Calculated properties

At the LDA level, Ni2Zr2Ge3 (Cmcm) shows a calculated VBM–CBM gap of 0.0 eV.
At the PBEsol+DMFT level, the (110) surface of Rh-Ni-Cu compound RhNiCu4 (P4/mmm) (5.4 Å film) shows a calculated VBM–CBM gap of 0.0 eV.
According to HSE06, the (100) surface of SrMnGe (P4/nmm) (7.9 Å film) has a calculated VBM–CBM gap of 0.0 eV.
According to rev-vdW-DF2, TlCl3 (C2/m) has a calculated VBM–CBM gap of 1.9 eV.